Simulation summary

Task: estimate the ωB97X-D3(BJ) result for the gas-phase reaction Hf(CH3O)3Cp + SiF(OH)(OSiH3)2 → Hf(OSiF(OSiH3)2)(CH3O)2Cp + CH3OH (second reactant: a molecular model of a silanol beside a fluoride; surface modeled: silica).
Answer: length of the first reactant's hafnium–oxygen bond undergoing reaction 1.94 Å, Hf-O Mayer BO (reacting bond, reactant 1) 1.02, q_Hirshfeld(Hf) in the first reactant 0.73 e, reacting H-O bond distance in reactant 2 0.96 Å and H–O Mayer bond order in the second reactant (reacting bond) 0.93